α-quartz GeO2, interstitial potassium diffusion, +1 charge state
functional: r2SCAN
migration energy (Em) parallel to [0 0 1]: 0.24 eV
upper limit of the migration energy for three-dimensional diffusion: 1.47 eV

ordered ferroelectric Hf0.5Zr0.5O2, interstitial sodium diffusion, +1 charge state
functional: HSE06
remark: this method missed its lab check
energy barrier to migration along [1 0 0]: 2.01 eV

ZnTe, interstitial oxygen diffusion, -2 charge state
functional: HSE06
migration energy (Em) for three-dimensional transport: 1.87 eV

La2O3 [P-3m1], As migration by the interstitial mechanism, hexagonal, charge -1
functional: r2SCAN
remark: The lowest form's or the saddle's largest moves, in the smaller cell and then in HSE06, add up to over 0.8 Å, so HSE06's value is less sure
migration barrier within the (0 0 1) plane: 0.44 eV
upper limit of the migration energy for three-dimensional diffusion: 1.21 eV

α-quartz SiO2, interstitial hydrogen diffusion, -1 charge state
functional: r2SCAN
remark: this method missed its lab check
energy barrier to migration along [0 0 1]: 0.29 eV

corundum Al2O3, interstitial indium diffusion, +1 charge state
functional: RPA+ on r2SCAN's orbitals
remark: this method missed its lab check
energy barrier to migration along [0 0 1]: 1.67 eV

4H-SiC, interstitial boron diffusion, +1 charge state
functional: HSE06
migration barrier within the (0 0 1) plane: 1.01 eV

SiGe, O migration by the interstitial mechanism, ordered zinc-blende, charge 0
functional: r2SCAN
remark: The final single points moved r2SCAN's barrier by -0.16 eV, so it depends on the k-points, or on which electronic state a run finds
migration energy barrier for 3D percolation: 2.07 eV